compound & symmetry & case & functional & remark & result \\
\hline
Hf1 O4 Zr1 & Cmmm & P$_{\mathrm{O}}$, on the 4g site with 1 Hf + 2 Zr neighbours at a mean 2.10 Å & DD-RSH-CAM & a further charge may be stable; this method missed its lab check & highest stable defect charge state 5 e; lowest stable charge state -1 e \\
amorphous InGaZnO$_4$ quenched at 3 K/ps & - & Ga atom (bonded to 4 O; 3.50 Å from the defect) at an O vacancy (charge 0; the missing O was bonded to 1 In and 2 Ga; nearest metals Ga at 1.7 Å, In at 1.9 Å, Ga at 2.4 Å, In at 3.3 Å and Ga at 3.4 Å) & HSE06 on r²SCAN geometries & such values missed their lab check; a learned potential made the glass & ⁷¹Ga quadrupole coupling C_Q (eQV_zz/h) 16.6 MHz \\
elementary step CHCCC* → CCC* + CH* on θ-CuAl$_2$(001) with Al termination & - & - & rev-vdW-DF2 & this method missed its lab check; the surface itself rearranges & forward activation barrier from the adsorbed reactant 1.67 eV \\
Al6 Re1 & Cmcm & V$_{\mathrm{Al}}$ & RPBE & the same calculation in r2SCAN missed its lab check on diffusion in compounds & migration barrier along the a axis 0.75 eV; Q$_a$ (E$_f$ + E$_m$), stoichiometric crystal at 300 °C 1.83 eV; migration energy E$_m$ (∥ b) 0.54 eV; E$_f$ + E$_m$ for diffusion along [010], stoichiometric crystal at 300 °C 1.63 eV; migration barrier along c 0.42 eV; Q∥c (formation plus migration), stoichiometric crystal at 300 °C 1.50 eV \\